Relaxed structures from a DFT study of Cr on W's site beside O on Se's site in free-standing monolayer 2H-WSe2

They can include metastable forms and reference structures, such as a clean host or a free molecule. Learned potentials proposed many of the starting structures, and made any amorphous part.

A slab (CrOSe71W35, charge +1, net moment 1 μB), relaxed in HSE06:
108
Lattice="19.7233 0 0 -9.8616 17.0809 0 0 0 19" pbc="T T F"
Se -0.01 1.927 7.703
Se 3.254 1.895 7.927
Se 16.438 1.913 7.903
Se 4.938 4.743 7.94
Se -1.665 4.761 7.89
Se 1.657 4.778 7.877
Se 14.781 4.751 7.942
Se -3.295 7.596 7.942
Se -0.003 7.613 7.92
Se 3.294 7.597 7.945
Se 1.646 10.445 7.949
Se -6.559 13.268 7.944
Se 6.567 13.278 7.942
Se 9.862 13.275 7.948
Se -4.9 16.113 7.923
Se 4.92 16.128 7.928
Se 8.245 16.138 7.945
Se 6.566 1.902 7.957
Se 9.862 1.903 7.964
Se 13.15 1.905 7.955
Se 8.219 4.743 7.97
Se 11.501 4.745 7.967
Se 6.578 7.59 7.962
Se 9.861 7.588 7.972
Se 13.144 7.59 7.967
Se -4.931 10.432 7.961
Se -1.645 10.443 7.953
Se 4.935 10.437 7.96
Se 8.219 10.431 7.967
Se 11.507 10.431 7.968
Se -3.28 13.28 7.959
Se 0.002 13.288 7.955
Se 3.286 13.285 7.956
Se -8.234 16.132 7.976
Se -1.638 16.136 7.962
Se 1.642 16.137 7.956
Cr -0.036 0.167 9.507
W -1.548 2.826 9.492
W 1.516 2.869 9.494
W 6.562 0.003 9.614
W 9.866 0.007 9.624
W 13.159 0.002 9.61
W 16.43 0.016 9.569
W 4.891 2.846 9.6
W 8.209 2.841 9.626
W 11.51 2.848 9.626
W 14.821 2.853 9.598
W -3.284 5.687 9.592
W 0 5.688 9.552
W 3.282 5.675 9.588
W 6.563 5.69 9.622
W 9.861 5.691 9.634
W 13.152 5.689 9.624
W -4.926 8.533 9.623
W -1.643 8.533 9.602
W 1.639 8.538 9.601
W 4.931 8.536 9.62
W 8.215 8.536 9.632
W 11.505 8.538 9.633
W -6.57 11.385 9.626
W -3.287 11.382 9.62
W 0.003 11.388 9.615
W 3.289 11.386 9.618
W 6.576 11.392 9.622
W 9.862 11.389 9.625
W -8.201 14.207 9.605
W -4.931 14.239 9.613
W -1.639 14.234 9.62
W 1.644 14.239 9.618
W 4.939 14.242 9.608
W 8.211 14.219 9.601
W -6.534 17.049 9.584
O 0.022 1.951 10.471
Se 3.159 1.897 11.203
Se 16.539 1.909 11.216
Se -1.606 4.683 11.211
Se 1.6 4.701 11.22
Se -0.001 7.564 11.249
Se -8.279 16.203 11.164
Se 8.285 16.213 11.178
Se 6.537 1.902 11.273
Se 9.862 1.9 11.289
Se 13.181 1.901 11.271
Se 4.903 4.732 11.269
Se 8.207 4.74 11.288
Se 11.512 4.741 11.292
Se 14.816 4.737 11.27
Se -3.272 7.571 11.271
Se 3.272 7.571 11.262
Se 6.565 7.585 11.289
Se 9.86 7.589 11.297
Se 13.156 7.585 11.29
Se -4.925 10.431 11.287
Se -1.639 10.427 11.274
Se 1.643 10.429 11.274
Se 4.929 10.436 11.282
Se 8.216 10.441 11.289
Se 11.507 10.44 11.291
Se -6.567 13.29 11.287
Se -3.286 13.284 11.278
Se 0.004 13.284 11.282
Se 3.294 13.291 11.274
Se 6.575 13.302 11.281
Se 9.858 13.303 11.273
Se -4.929 16.129 11.284
Se -1.646 16.137 11.278
Se 1.655 16.138 11.28
Se 4.956 16.147 11.263

A slab (CrOSe71W35, charge +1, net moment 1 μB), relaxed in rev-vdW-DF2:
108
Lattice="19.8263 0 0 -9.9132 17.1701 0 0 0 19" pbc="T T F"
Se 0 1.85 7.694
Se 3.295 1.921 7.876
Se 6.602 1.914 7.923
Se 9.914 1.915 7.936
Se 13.222 1.913 7.923
Se 16.53 1.924 7.877
Se -1.659 4.746 7.875
Se 1.656 4.749 7.875
Se 4.963 4.773 7.914
Se 8.261 4.771 7.938
Se 11.563 4.775 7.938
Se 14.865 4.774 7.915
Se -3.309 7.626 7.921
Se 0 7.632 7.899
Se 3.305 7.624 7.918
Se 6.61 7.636 7.936
Se 9.914 7.636 7.944
Se 13.214 7.633 7.938
Se -4.963 10.496 7.938
Se -1.657 10.492 7.926
Se 1.652 10.495 7.925
Se 4.964 10.496 7.934
Se 8.262 10.497 7.938
Se 11.562 10.499 7.94
Se -6.618 13.365 7.921
Se -3.31 13.358 7.929
Se 0 13.358 7.929
Se 3.306 13.355 7.926
Se 6.615 13.368 7.918
Se 9.915 13.361 7.915
Se -4.96 16.216 7.901
Se -1.656 16.221 7.929
Se 1.651 16.224 7.928
Se 4.96 16.216 7.896
Se -8.325 16.254 7.923
Se 8.322 16.252 7.923
Cr -0.003 0.143 9.476
W -1.536 2.786 9.495
W 1.538 2.788 9.493
W 3.283 0.014 9.558
W 6.591 0.006 9.601
W 9.91 0.005 9.613
W 13.236 0.002 9.599
W 16.54 0.015 9.556
W 4.928 2.866 9.59
W 8.251 2.86 9.616
W 11.575 2.864 9.616
W 14.894 2.865 9.59
W -3.292 5.7 9.587
W -0.004 5.698 9.554
W 3.293 5.698 9.585
W 6.602 5.724 9.614
W 9.91 5.725 9.624
W 13.224 5.72 9.615
W -4.955 8.58 9.615
W -1.648 8.571 9.597
W 1.649 8.574 9.596
W 4.949 8.581 9.612
W 8.259 8.589 9.623
W 11.568 8.593 9.625
W -0.003 11.445 9.607
W 3.306 11.446 9.609
W -6.616 11.463 9.617
W -3.305 11.45 9.612
W 6.615 11.466 9.614
W 9.911 11.465 9.617
W -8.275 14.338 9.592
W -4.971 14.323 9.602
W -1.656 14.311 9.61
W 1.656 14.315 9.608
W 4.965 14.324 9.598
W 8.275 14.334 9.591
O 0.002 1.873 10.499
Se 3.201 1.914 11.232
Se 16.623 1.915 11.231
Se -1.607 4.673 11.227
Se 1.606 4.675 11.225
Se -8.379 16.345 11.171
Se 8.374 16.341 11.17
Se 6.573 1.911 11.284
Se 9.914 1.911 11.295
Se 13.251 1.908 11.283
Se 4.932 4.759 11.282
Se 8.25 4.766 11.3
Se 11.572 4.769 11.301
Se 14.895 4.758 11.283
Se -3.289 7.603 11.281
Se 0.002 7.59 11.264
Se 3.287 7.601 11.279
Se 6.598 7.631 11.299
Se 9.913 7.636 11.306
Se 13.224 7.628 11.302
Se -4.958 10.497 11.294
Se -1.652 10.479 11.286
Se 1.65 10.482 11.284
Se 4.959 10.497 11.291
Se 8.26 10.507 11.3
Se 11.562 10.51 11.302
Se -6.629 13.392 11.289
Se -3.317 13.366 11.288
Se 0.001 13.357 11.289
Se 3.314 13.362 11.285
Se 6.624 13.394 11.285
Se 9.913 13.394 11.286
Se -4.999 16.238 11.273
Se -1.667 16.223 11.288
Se 1.664 16.226 11.287
Se 4.999 16.237 11.271
